InFrO2 in I-42d, uniaxial strain ∥ [100]: -2% by GGA-PBEsol -> mean atomic volume 21.3 A^3/atom